AlSb (F-43m) was studied in LAK, where its elastic constant C33 equals 84.3 GPa, its elastic constant C44 equals 42.2 GPa and its elastic constant C66 equals 42.2 GPa. As measured, it has a C44 of 41.55 GPa (sphalerite, 300 K, ultrasonic wave propagation).

geversite (platinum diantimonide) was studied in PBE+D3, where its elastic constant C33 equals 233 GPa, its elastic constant C44 equals 49.1 GPa and its elastic constant C66 equals 49.1 GPa. Experimentally, it has a C44 of 59 GPa (pyrite, single crystal, 298 K, ultrasonic pulse-echo).